First-principles data

LAK with a full core hole on r2SCAN geometries predicts that an O atom (neighbours Zn at 2.04 Å (which has 4 O), In at 2.17 Å (5 O), In at 2.18 Å (5 O), In at 2.50 Å (5 O); 2.21 Å from the defect) at an O vacancy (charge +2; the missing O was bonded to 3 In and 1 Zn; nearest metals Zn at 2.1 Å, In at 2.4 Å, In at 2.5 Å, In at 3.0 Å and Zn at 3.7 Å) in indium zinc oxide (amorphous, 2 In per 1 Zn) (remark: such values missed their lab check; a learned potential made the glass; includes a lasting rearrangement of the glass) has an O K-edge NEXAFS onset shift referenced to the same atom without the defect of -0.06 eV and a shift in the center of gravity of the O K-edge absorption relative to the same atom without the defect of -0.13 eV.
LAK with a full core hole on r2SCAN geometries gives an O atom (neighbours Zn at 2.00 Å (which has 4 O), In at 2.06 Å (4 O), In at 2.18 Å (6 O), In at 2.33 Å (6 O); 3.22 Å from the defect) at an O vacancy (charge 0; the missing O was bonded to 3 In and 1 Zn; nearest metals In at 1.8 Å, Zn at 2.4 Å, In at 2.6 Å, In at 2.7 Å and In at 3.0 Å) in indium zinc oxide (amorphous, 5 In per 1 Zn) (remark: such values missed their lab check; a learned potential made the glass; it may ionize in a larger cell) an O K-edge NEXAFS onset shift referenced to the same atom without the defect of -0.23 eV and a shift in the center of gravity of the O K-edge absorption relative to the same atom without the defect of 0.42 eV.
LAK with a full core hole on r2SCAN geometries gives an O atom (neighbours Ga at 1.85 Å (which has 4 O), Zn at 1.99 Å (4 O), Zn at 2.00 Å (4 O), In at 2.44 Å (5 O); 1.94 Å from the defect) at an O vacancy (charge +2; the missing O was bonded to 1 In and 2 Zn; nearest metals Zn at 2.0 Å, In at 2.2 Å, Zn at 2.4 Å, Ga at 2.7 Å and Ga at 2.7 Å) in InGaZnO4 in the amorphous phase (remark: such values missed their lab check; a learned potential made the glass) an O K-edge NEXAFS onset shift referenced to the same atom without the defect of -0.17 eV and a shift in the center of gravity of the O K-edge absorption relative to the same atom without the defect of 0.02 eV.
r2SCAN with half a core hole predicts that an O atom (neighbours Zn at 1.87 Å (which has 3 O), Zn at 1.89 Å (4 O), Zn at 1.89 Å (4 O), Zn at 2.20 Å (5 O); 3.66 Å from the defect) at an O vacancy (charge +2; the missing O was bonded to 4 Zn; nearest metals Zn at 2.3 Å, Zn at 2.4 Å, Zn at 2.6 Å, Zn at 3.3 Å and Zn at 3.4 Å) in amorphous Ga-Zn oxide (Ga:Zn = 1:5) (remark: such values missed their lab check; a learned potential made the glass) has an O K-edge NEXAFS onset shift referenced to the same atom without the defect of -0.41 eV and a shift in the center of gravity of the O K-edge absorption relative to the same atom without the defect of -0.16 eV.
r2SCAN with a full core hole predicts that the O atom (of those within 4 Å) whose 1s level changes most at an O vacancy (charge 0) in non-crystalline In–Ga–Zn oxide with [In]:[Ga]:[Zn] = 1:3:6 (remark: such values missed their lab check; a learned potential made the glass; some sites may ionize in a larger cell; some sites include a lasting rearrangement of the glass) has a mean shift of the O K-edge absorption onset for the 9 sites coordinated by 1 Ga and 3 Zn, relative to the same atom in the defect-free structure of -0.33 eV, a shift of the O K-edge absorption onset relative to the same atom without the defect, mean over the 5 sites bonded to 1 In, 1 Ga and 2 Zn of -0.22 eV, a mean shift of the O K-edge absorption onset for the 3 sites coordinated by 1 In and 3 Zn, relative to the same atom in the defect-free structure of -0.34 eV, a defect-induced shift of the O K-edge XANES centroid for the same atom (mean of 33 sites) of -0.05 eV, a shift in the center of gravity of the O K-edge absorption spectrum relative to the same atom in the defect-free structure, lowest value among 33 sites of -0.38 eV and a shift in the center of gravity of the O K-edge absorption spectrum relative to the same atom in the defect-free structure, highest value among 33 sites of 0.25 eV.
LAK with a full core hole on r2SCAN geometries predicts that an O atom (neighbours Zn at 1.98 Å (which has 4 O), In at 2.11 Å (6 O), In at 2.18 Å (6 O), In at 2.19 Å (5 O); 2.28 Å from the defect) at an O vacancy (charge +2; the missing O was bonded to 3 In and 1 Zn; nearest metals In at 2.2 Å, In at 2.4 Å, In at 2.4 Å, Zn at 2.9 Å and Ga at 3.5 Å) in amorphous In-Ga-Zn oxide (In:Ga:Zn = 2:1:1) (remark: such values missed their lab check; a learned potential made the glass; includes a lasting rearrangement of the glass) has an O K-edge NEXAFS onset shift referenced to the same atom without the defect of -0.06 eV and a shift in the center of gravity of the O K-edge absorption relative to the same atom without the defect of -0.20 eV.
r2SCAN with half a core hole gives an O atom (neighbours Zn at 2.01 Å (which has 4 O), Zn at 2.04 Å (5 O), In at 2.12 Å (5 O), In at 2.15 Å (5 O); 2.12 Å from the defect) at an O vacancy (charge +2; the missing O was bonded to 1 In, 1 Ga and 2 Zn; nearest metals Zn at 1.8 Å, In at 2.1 Å, Zn at 2.5 Å, Ga at 2.7 Å and Zn at 3.1 Å) in non-crystalline In–Ga–Zn oxide with [In]:[Ga]:[Zn] = 2:1:3 (remark: such values missed their lab check; a learned potential made the glass; includes a lasting rearrangement of the glass) an O K-edge NEXAFS onset shift referenced to the same atom without the defect of 0.15 eV and a shift in the center of gravity of the O K-edge absorption relative to the same atom without the defect of 0.49 eV.